Simulation summary

## Li₂ZnGeF₆ (space group R3)
r2SCAN results
me* (∥ ab): 0.84 mₑ
conduction-band effective mass along c: 0.97 mₑ

## GaCr3TiSe8 (space group R3m)
r2SCAN results
me* (∥ ab): 0.35 mₑ
conduction-band effective mass along c: 6.9 mₑ